Compound	Space group	Case	Theory	N(E) within ~0.4 eV of E_F [states/eV per atom]
WTiCrN3	#156	Ni_Cr, 1 in 4	EV93	0.480